First-principles data

1. hydrogen-passivated Si(100)-2×1 surface with one H bonded to each dimer Si atom, reaction Si-H* + SiH3(NiPr2) → Si-NiPr2* + SiH4 (ligand's swap with surface hydrogen), 1.18 nm² supercell: HSE06-D3(BJ)//r2SCAN+rVV10 with a ωB97M-V cluster correction (remark: not checked against measurements; a higher saddle may lie on the way) activation energy from the adsorbed state 1.74 eV, ETS relative to the separated reactants 1.19 eV, activation barrier for the reverse reaction, starting from the adsorbed products 1.13 eV, effective activation barrier E_eff (maximum height of any state above any preceding state, desorption included) 1.74 eV
2. BuSH adsorbed on bare monoclinic HfO2(-111), not dissociated, surface concentration 0.76E14 cm-2: r2SCAN+rVV10 deformation energy of the surface 0.19 eV, molecular deformation energy on adsorption 0.07 eV, interaction energy (E_int) of the distorted fragments, adsorbate and surface -1.60 eV, nonlocal dispersion contribution to the adsorption energy -0.46 eV
3. cubic Y2O3 in Ia-3, fluorine-hafnium pair (F_{O}–Hf_{Y}), charge -2, spin 1, on the Y site with 6 O at a mean 2.28 Å, about C1 symmetry, nucleus: Y with 5 O at 2.26 to 2.34 Å and 1 F at 2.32 Å, 3.69 Å from the atom with the most spin: HSE06 (remark: hardly checked against measurements for such a metal; the orbital term is left out, and may be large; the isotropic part lacks core polarization) isotropic hyperfine constant a of yttrium-89 -10.8 MHz, anisotropic ⁸⁹Y hyperfine parameter b (A∥ = a + 2b) -0.81 MHz
4. aqueous [B(C6H5O7)(OH)]⁻, tetrahedral, singlet, ligand bound by 1 alcohol O and 2 carboxyl O, protonated at carboxyl O; ligand, in any protonation state: citrate: ωB97M-V/SMD//B3LYP-D4 with no outer waters Wiberg bond index (WBI) of the B–O(alcohol) bond to the ligand 0.72, Wiberg bond order, B–carboxyl O (minimum) 0.62, highest B–O(carboxyl) Wiberg bond order 0.68, Wiberg bond order of the B–hydroxide bond 0.93
5. amorphous GaZnO_x (Ga/Zn = 1/1), Ga atom (bonded to 5 O; 3.95 Å from the defect) at an O vacancy holding one H (charge +1; as H on metal; the missing O was bonded to 1 Ga and 3 Zn; nearest metals Zn at 1.9 Å, Zn at 1.9 Å, Ga at 2.0 Å, Zn at 2.4 Å and Zn at 3.7 Å): r2SCAN (remark: such values missed their lab check; a learned potential made the glass) ⁷¹Ga quadrupole coupling constant (C_Q) 20.7 MHz, EFG asymmetry parameter η 0.82
6. aq. HO2⁻ oxidation of Si(SiH3)(OH)2-SiH3 (Si-Si bond, Si cluster model), multistep oxidation pathway, [etchant] = 1 M, without additional explicit water: ωB97M-V/SMD//B3LYP-D4 (remark: this method missed its lab check; with so few waters the separated reactants lie too high, so the etchant seems too reactive) free energy of the pre-reaction complex with respect to the isolated reactants at 25 °C -27.2 kJ/mol, relative Gibbs energy of TS1 (Si-O bond forming and H transfer, 25 °C, separated reactants taken as zero) -2.2 kJ/mol, ΔGIM relative to the sum of the isolated reactants (adduct intermediate, T = 25 °C) -34.4 kJ/mol, TS2 free energy at 25 °C referenced to infinitely separated reactants (Si-O bond making, Si-Si and O-O bond breaking) -18.4 kJ/mol, ΔGPC relative to isolated reactants (T = 25 °C) -578.1 kJ/mol
7. GaEt3 adsorbed on bare Al(111), coverage 0.91 per nm², intact: vdW-DF2 (remark: the same calculation in r2SCAN+rVV10 missed its lab check; at best metastable, as a reacted form is lower in r2SCAN+rVV10) adsorbate binding energy Eb (more negative = stronger binding) -0.60 eV
8. amorphous In-Ga-Zn-O (In:Ga:Zn = 2:3:1), In atom (neighbours O at 2.03, 2.11, 2.11 and 2.12 Å; nearest metal Zn at 2.85 Å; 2.0 Å from the defect) at an O vacancy (charge +2; the missing O was bonded to 2 In, 1 Ga and 1 Zn; nearest metals In at 2.0 Å, Zn at 2.0 Å, In at 2.4 Å, Ga at 2.6 Å and Ga at 3.6 Å): HSE06 on r2SCAN geometries (remark: such values missed their lab check, which had only other elements; a learned potential made the glass) ¹¹⁵In NQCC (C_Q) -317 MHz, EFG asymmetry parameter η 0.61